First-principles data

InGaP (In content 31.25%)/AlAs heterojunction on GaAs(001)
functional: HSE06 + spin-orbit coupling
conduction band lineup (AlAs measured from In₀.₃₁₂₅Ga₀.₆₈₇₅P): -0.134 eV
valence band lineup (In₀.₃₁₂₅Ga₀.₆₈₇₅P measured from AlAs): 0.145 eV
calculated bandgap of In₀.₃₁₂₅Ga₀.₆₈₇₅P: 1.96 eV
calculated bandgap of AlAs: 1.97 eV

AlGaAs (Al content 37.5%)/In₀.₆₂₅Ga₀.₃₇₅As₀.₅P₀.₅ heterojunction on GaAs(001)
functional: HSE06 + spin-orbit coupling
conduction band lineup (In₀.₆₂₅Ga₀.₃₇₅As₀.₅P₀.₅ measured from Al₀.₃₇₅Ga₀.₆₂₅As): -0.516 eV
valence band lineup (Al₀.₃₇₅Ga₀.₆₂₅As measured from In₀.₆₂₅Ga₀.₃₇₅As₀.₅P₀.₅): -0.146 eV
calculated bandgap of Al₀.₃₇₅Ga₀.₆₂₅As: 1.81 eV
calculated bandgap of In₀.₆₂₅Ga₀.₃₇₅As₀.₅P₀.₅: 1.15 eV